DFT results

compound; space group; functional; ΔH_mix relative to AgAlS2 (P3m1) and AgGaS2 (P3m1) [meV atom⁻¹]
trigonal Ag3Al2GaS6; P31m; optB86b-vdW; 1.689